DFT results

Q: What does DD-r²SCANH give for MgZnCd₂Te₄ (Cm) ((010) plane strained biaxially by +3%, remaining dimensions unchanged)?
A: The calculated energy gap is 2.0 eV.